DFT results

According to B2GP-PLYP-D3(BJ)//ωB97X-D3(BJ), electron-impact dissociative attachment of LaCl2(NCO) gas forming LaCl(NCO) and Cl⁻ (remark: not checked against measurements) has a 0 K thermochemical threshold energy of 1.76 eV.
According to transition-state theory on r²SCAN+rVV10, the reaction AlEt3 → C6H14Al* + H* (by C-H scission; AlEt3 = triethylaluminium) on clean W(110) surface (1.13 nm² cell, gas at 10 Pa) (remark: this method missed its lab check on sticking probabilities; a lower path may exist; a lower, reacted state exists; with estimated vibrations) has a lg(r_net / s⁻¹) per site, competing pathways excluded, T = 150 °C of 4.4, a lg(r_net / s⁻¹) per site, competing pathways excluded, T = 250 °C of 4.3, a lg(r_net / s⁻¹) per site, competing pathways excluded, T = 350 °C of 4.3 and a lg(r_net / s⁻¹) per site, competing pathways excluded, T = 450 °C of 4.3.
According to HISS + transition-state theory with a kT/h prefactor, a pristine Al–O bond near the a-Al2O3/bixbyite In2O3(001) interface (0.4 Å into the amorphous Al2O3 from interface 1, total charge 0, reaction: Al-O + H2O → Al-OH + H-O) (remark: one path at one site in one model; the bonds that change differ from those named; an end point may not be fully relaxed; the path dips below its start; not checked against measurements) has a log10(kf/s⁻¹) with zero-point energy correction at 125 °C of -2.9 and a log10(kf/s⁻¹) with zero-point energy correction at 400 °C of 3.8.
According to binary-encounter-Bethe (BEB) theory on Hartree-Fock orbitals with an ωB97M-V threshold, gaseous SbPhCl2 (name: dichloro(phenyl)antimony) (remark: not checked against measurements) has a rate coefficient for ionization by electron impact (Maxwell–Boltzmann distribution, k_BT_e = 2 eV) of 6.2e-16 m³/s, a rate coefficient for ionization by electron impact (Maxwell–Boltzmann distribution, k_BT_e = 3 eV) of 4.9e-15 m³/s, a rate coefficient for ionization by electron impact (Maxwell–Boltzmann distribution, k_BT_e = 5 eV) of 3.1e-14 m³/s and a rate coefficient for ionization by electron impact (Maxwell–Boltzmann distribution, k_BT_e = 10 eV) of 1.6e-13 m³/s.
At the scalar-relativistic PBE0 level, an isolated system of one neutral silicon atom and one neutral iron atom (lowest electronic state found, relative to the separate atoms) (remark: not checked against measurements) shows an interaction potential at an internuclear distance of 1.8 Å of -0.958 eV and an interaction potential at an internuclear distance of 2 Å of -1.980 eV.
At the PBEsol level, Ru-site Cl at the [1-10] symmetric tilt Σ3 (111) grain boundary in CsCl-type RuAl (A = 0.62 nm² per solute) (remark: not checked against measurements; the fracture surfaces are metastable) shows a Rice-Wang change in work of separation per solute atom, solute at its most stable site on either fracture surface (negative if embrittling) of -5.32 eV.
According to ωB97M-V/C-PCM//B3LYP-D4 with no outer waters, [Si(C3H3O4)(OH)3](aq) + C3H4O4 ⇌ [Si(C3H2O4)(C3H3O4)(OH)(H2O)2](aq) (ligand, in any protonation state: malonate) (remark: not checked against measurements, and ωB97M-V/SMD's mean absolute error on binding constants is 8.1 log units) has a log_10 K (25 °C) of -10.9.
According to r2SCAN, yttrium replacing iridium at the intrinsic stacking fault on the (111) plane in cubic iridium (Ir) [Fm-3m, cubic] (remark: not checked against measurements) has a ΔE_seg (site adjacent to the fault plane, nearest position, negative = segregation favored) of -0.457 eV.
At the LC-ωPBE-D3(BJ)/SMD//B3LYP-D4 level, the cleavage of the Ge–Si bond by aqueous F⁻ in the GeH(GeH3)2-SiH3 cluster model of SiGe (3 further explicit waters, etchant at 1 mol/L, direct path with no adduct) (remark: this method missed its lab check; ωB97M-V's barriers for Ge and SiGe are far above those from measured etch rates) shows an activation free energy at 25 °C (largest rise from the reactants or any earlier minimum) of 192.6 kJ/mol and a log10 of the per-bond transition state theory rate in s⁻¹ at 25 °C in 1 M etchant of -20.9.
According to r²SCAN+rVV10//rev-vdW-DF2, H2O* + I* → HI* + OH* on IrAl(110) (Al/Ir termination) (remark: the same calculation in rev-vdW-DF2 missed its lab check; the saddle is mainly another motion than the bond's breaking) has an E_act vs. separately adsorbed reactants of 1.38 eV.
According to transition-state theory on r²SCAN+rVV10, the reaction Si-CH3 + HCl → Si-Cl + CH4 of one molecule with one Si-CH3 bond in amorphous Si40C44H60 (SiC:H, [H] = 42 at.%) (at one 1.89 Å bond picked as typical, with the attacked Si bonded to 4 C, and the leaving C to 3 H and 1 Si at angles of 111°, 111° and 112° to the bond) (remark: not checked against measurements; the glass is a bond-switching model; may be several orders of magnitude too high; no tunnelling or back reaction) has a decadic logarithm of the rate coefficient in s⁻¹ for a molecule in the site neighbouring the bond at 25 °C of 0.9 and a log10 per-bond rate (s⁻¹, equilibrated with 1 bar of gas, 25 °C) of -19.5.
According to rev-vdW-DF2, CH3C(C)C(C)CH2* → CH3C(C)C(C)CH* + H* on Ru(10-11) has a TS C···H distance (bond cleavage) of 1.65 Å, an imaginary frequency of the transition state (magnitude, rigid slab) of 886 cm^-1, a transition-state net Bader charge of the adsorbate of -1.38 e and a zero-point energy correction to the forward activation energy of -0.16 eV.
At the DD-PBE0 on HSE06 geometries level, the complex formed by interstitial silicon and germanium on a lattice site in diamond cubic elemental silicon (charge -1, spin 1/2, about Cs symmetry, nucleus: Si with 4 Si at 2.35 to 2.37 Å, 5.24 Å from the atom with the most spin, mean of 2 alike) (remark: probably depends on the cell's size; sensitive to the k-mesh) shows an atomic spin population (Voronoi partitioning) of 0.017 electrons.
According to RPBE//r²SCAN+rVV10, the etch step (*Ge)SiHF2 + HCl(g) → *GeH + SiHClF2(g) (HCl breaking the last Si-Ge back bond) on (111) surface of germanium with every outermost atom terminated by a single hydrogen atom (1.25 nm² cell) (remark: not checked against measurements) has a pre-reaction adsorption energy (negative = favorable) of 0.02 eV, an E(separated products) − E(separated reactants) of -0.85 eV, a reaction energy ΔEr (free reactants to adsorbed products, desorption excluded) of -0.75 eV and a desorption energy of the gas-phase product of -0.10 eV.
According to r²SCAN+rVV10, a surface Co atom (bonded to H and 9 Co; level with the adsorbate-free surface's top heavy atom; one of 2 alike) beside the adsorbed product of the step EtSH → SEt* + H* (EtSH dissociates at a bond to H) on clean Co(0001) surface (coverage 1.19 per nm²) (remark: the product may have lower forms) has a cobalt–hydrogen bond length of 1.74 Å, a shortest Co–Co bond of 2.41 Å and a longest Co–Co bond of 2.48 Å.
At the ωB97M-V//PBE0-D3(BJ) level, gaseous [CuI]2 shows a ground-state 2S+1 of 1.